Compound	System	Method	Bond angle θ(C-O-Si) [deg]
4H-SiC	(O_C + O_i) complex, 4H polytype, charge +2, Cs symmetry, atom: the defect's O nearest to C, with 1 C and 1 Si as neighbours	DFT (r2SCAN)	121